Computed values

Formula & System & Method & Remark & Zr 3d5/2 CLS relative to the substrate component [eV] & ΔBE_initial(Zr 3d5/2) vs. substrate peak [eV] & Screening component of the substrate-referenced zirconium 3d5/2 binding-energy shift [eV] \\
\hline
bare m-ZrO₂(1̄11) surface & surface Zr atom (bonded to 5 O, and to Cl of the adsorbate; 1.0 Å below the adsorbate-free surface's top heavy atom; one of 2 alike) beside the adsorbed product of the step SiCl3* → SiCl2* + Cl* (earlier: Si2Cl6 dissociates at its bond to SiCl3; SiCl3 = trichlorosilyl), coverage 0.75 per nm² & r2SCAN ΔSCF on r2SCAN+rVV10 geometries & its lab check passed, but had no case like this; the product may have lower forms; less sure for a transition metal in a compound & 0.27 & 0.17 & 0.10 \\